1. B-doped Si with a doping level of 10^17.1 cm⁻³ and a growth temperature of 475 °C: our DFT code (r2SCAN) log10 of the holes per cm³ 17.08, acceptor level 0.0274 eV, log10 of the solubility per cm³ 18.16, supersaturation -0.186 eV
2. Ga-doped Ge with a doping level of 10^20.28 cm⁻³ and a growth temperature of 840 °C: our DFT code (r2SCAN) log10 of the holes per cm³ 20.28, acceptor level 0.00847 eV, log10 of the solubility per cm³ 20.91, supersaturation -0.525 eV
3. aluminum-doped 4H-SiC with a doping concentration of 10^19.95 cm⁻³, grown at 2000 °C and anion share 1: HSE06 defect energies in mass action log10 of the holes per cm³ 18.85, log10 of the solubility per cm³ 20.08, supersaturation -0.107 eV
4. Si_(1−x)Ge_x (x = 39%) doped with 10^19.33 cm⁻³ Ga and grown at 650 °C: VASP (PBEsol with hybrid band edges) log10 of the holes per cm³ 19.33, log10 of the compensating charge per cm³ 12.25, supersaturation -0.0864 eV
5. beryllium-doped BP with a dopant concentration of 10^19.3 cm⁻³, grown at 1100 °C and anion share 1: VASP (PBEsol with hybrid band edges) log10 of the holes per cm³ 19.29, log10 of the compensating charge per cm³ 17.56, supersaturation 0.552 eV
6. GaSe, doped with 10^17.5 cm⁻³ Cd, grown at 900 °C with anion share 1: our DFT code (r2SCAN) log10 of the holes per cm³ 17.11, log10 of the compensating charge per cm³ 14.1, supersaturation -0.174 eV
7. CuI, doped with 10^16.5 cm⁻³ S, grown at 350 °C with anion share 0.74: VASP (PBEsol with hybrid band edges) log10 of the holes per cm³ 19.12, acceptor level 0.327 eV, log10 of the compensating charge per cm³ 18.14, log10 of the solubility per cm³ 18.35, supersaturation -0.116 eV
8. InP, doped with 10^15.5 cm⁻³ Mg, grown at 600 °C with anion share 0.7: our DFT code (r2SCAN) log10 of the holes per cm³ 15.50, log10 of the solubility per cm³ 18.73, supersaturation -0.798 eV
9. silver-doped ZnTe with a dopant concentration of 10^17.63 cm⁻³, grown at 720 °C and anion share 1: VASP (PBEsol with hybrid band edges) log10 of the holes per cm³ 17.40, acceptor level 0.0820 eV, log10 of the compensating charge per cm³ 14.63, supersaturation -0.544 eV
10. Ga-doped Si with a doping level of 10^19.55 cm⁻³ and a growth temperature of 400 °C: VASP (PBEsol with hybrid band edges) log10 of the holes per cm³ 19.55, acceptor level 0.0431 eV, supersaturation 0.569 eV
11. SnSe, doped with 10^18.83 cm⁻³ Na, grown at 385 °C with anion share 1: HSE (33% exact exchange) defect energies in mass action log10 of the holes per cm³ 18.88, log10 of the compensating charge per cm³ 13.57, log10 of the solubility per cm³ 19.18, supersaturation -0.0884 eV
12. InAs with 47% GaAs, doped with 10^18.17 cm⁻³ Zn, grown at 600 °C with anion share 0.6 and 10^−1 bar of hydrogen, annealed at 400 °C: VASP (PBEsol with hybrid band edges) log10 of the holes per cm³ 18.13, acceptor level 0.0190 eV, log10 of the compensating charge per cm³ 14.43, supersaturation -0.488 eV
13. WS2 with 20% MoS2, doped with 10^20.6 cm⁻³ Nb, grown at 1000 °C with anion share 0.75: VASP (PBEsol with hybrid band edges) log10 of the holes per cm³ 20.60, acceptor level 0.185 eV, supersaturation 0.146 eV
14. solid solution of 1% ZnSe in ZnTe, doped to 10^19.85 cm⁻³ with P and to 10^19.3 cm⁻³ with Cl (growth at 1000 °C, anion share 0.22): VASP (PBEsol) log10 of the holes per cm³ 19.71, acceptor level 0.0453 eV, log10 of the solubility per cm³ 20.36, supersaturation 0.171 eV
15. 575 °C-annealed BAs with a BP content of 10% and beryllium doping of 10^19.78 cm⁻³ (growth conditions: 900 °C, anion share 0.25, 10^−3 bar hydrogen): VASP (PBEsol with hybrid band edges) log10 of the holes per cm³ 19.78, log10 of the solubility per cm³ 19.15, supersaturation 0.302 eV
16. (Mg, Te) co-doped GaP–47% InP (10^18.8 cm⁻³ Mg, 10^18.65 cm⁻³ Te) annealed at 600 °C after growth at 1000 °C in 10^−4 bar of hydrogen at anion share 0.68: VASP (PBEsol) log10 of the holes per cm³ 18.26, log10 of the solubility per cm³ 19.38, supersaturation -0.146 eV
17. CuGaSe2:Be ([Be] = 10^18.8 cm⁻³, growth temperature 650 °C, anion share 1, Cu share 1): HSE (33% exact exchange) defect energies with mass action log10 of the holes per cm³ 19.15, log10 of the compensating charge per cm³ 16.75, supersaturation -0.336 eV
18. as-grown diamond (C) with 10^20.1 cm⁻³ B doping (growth temperature 1700 °C): VASP (PBEsol with hybrid band edges) log10 of the holes per cm³ 18.43, log10 of the solubility per cm³ 19.76, supersaturation 0.239 eV
19. Ge_(1−x)Si_x (x = 50%) doped with 10^19.8 cm⁻³ Ga and grown at 600 °C: our DFT code (r2SCAN) log10 of the holes per cm³ 19.80, acceptor level 0.0241 eV, supersaturation -0.230 eV
20. niobium-doped WS2 with a dopant concentration of 10^20.05 cm⁻³, grown at 1100 °C and anion share 0.5: VASP (PBEsol with hybrid band edges) log10 of the holes per cm³ 19.01, acceptor level 0.186 eV, log10 of the solubility per cm³ 20.40, supersaturation -0.326 eV
21. beryllium-doped GaP with a dopant concentration of 10^18.35 cm⁻³, annealed at 350 °C after growth at 850 °C, an anion share of 0.5 and a hydrogen partial pressure of 10^−3.5 bar: HSE (33% exact exchange) defect energies in mass action log10 of the holes per cm³ 18.25, log10 of the compensating charge per cm³ 14.75, supersaturation -0.295 eV
22. AlSb–10% AlAs solid solution with 10^20.1 cm⁻³ Hg doping, grown at 900 °C (anion share 0.75): VASP (PBEsol) log10 of the holes per cm³ 20.10, supersaturation 0.133 eV
23. lithium-doped CuI with a dopant concentration of 10^16 cm⁻³, grown at 150 °C and anion share 0.8: VASP (PBEsol with hybrid band edges) log10 of the holes per cm³ 18.49, acceptor level 0.150 eV, log10 of the compensating charge per cm³ 15.51
24. niobium-doped WSe2 with a dopant concentration of 10^20.6 cm⁻³, grown at 1100 °C and anion share 0.65: our DFT code (r2SCAN) log10 of the holes per cm³ 20.60, acceptor level 0.0823 eV, supersaturation -0.328 eV
25. Si with 41% Ge, doped with 10^20 cm⁻³ Ga, grown at 400 °C: HSE (25% exact exchange in Si, 33% in Ge) defect energies with mass action log10 of the holes per cm³ 20.00, supersaturation 0.349 eV
26. beryllium-doped BAs with a dopant concentration of 10^19.2 cm⁻³, grown at 900 °C and anion share 1: VASP (PBEsol with hybrid band edges) log10 of the holes per cm³ 19.20, acceptor level 0.0474 eV, log10 of the solubility per cm³ 19.22, supersaturation -0.0101 eV
27. WSe2–30% WS2 solid solution with 10^20.62 cm⁻³ Nb doping, grown at 820 °C (anion share 0.7): HSE06 defect energies with mass action log10 of the holes per cm³ 20.62, supersaturation -0.0401 eV
28. GaAs–32% AlAs solid solution with 10^17.4 cm⁻³ Be doping, grown at 700 °C (anion share 0.5): our DFT code (r2SCAN) log10 of the holes per cm³ 17.35, supersaturation -1.00 eV
29. B-doped Ge with a doping level of 10^17.1 cm⁻³ and a growth temperature of 900 °C: our DFT code (r2SCAN) log10 of the holes per cm³ 18.16, acceptor level 0.00697 eV, log10 of the solubility per cm³ 18.97, supersaturation -0.529 eV
30. sodium-doped SnS with a dopant concentration of 10^18.3 cm⁻³, grown at 680 °C and anion share 1: our DFT code (r2SCAN) log10 of the holes per cm³ 20.38, log10 of the compensating charge per cm³ 14.89, log10 of the solubility per cm³ 20.71, supersaturation -0.590 eV
31. GaSb with 40% AlSb, doped with 10^19.5 cm⁻³ Zn, grown at 450 °C with anion share 0.5 and 10^−3 bar of hydrogen, annealed at 350 °C: VASP (PBEsol) log10 of the holes per cm³ 19.50, acceptor level 0.0184 eV, log10 of the compensating charge per cm³ 12.49, supersaturation -0.326 eV
32. beryllium-doped GaAs with a dopant concentration of 10^18.36 cm⁻³, grown at 500 °C and anion share 0.65: our DFT code (r2SCAN) log10 of the holes per cm³ 18.36, acceptor level 0.0202 eV, supersaturation -0.643 eV